Calculated properties

monoclinic TiSnS2Se2 (Pm), at 6 GPa
functional: rVV10
calculated E_gap: 0.00 eV